Simulation summary

When AlGe₂As (space group Pmm2, No. 25) is calculated with r2SCAN+rVV10, the formation energy is -0.25 eV/atom.
When the (0 0 1) face of beta-VO(PO₄) is calculated with DFT (r2SCAN), the ionization energy is 7.85 eV.
We ran DFT (PBEsol) on Cs2PtCd (space group P-3m1) and found that its shear modulus is 7 GPa and its Young's modulus is 19 GPa.
We ran DFT (r2SCAN) on Pt3In2 (space group Pnma) and found that its shear modulus is 53 GPa and its Young's modulus is 143 GPa.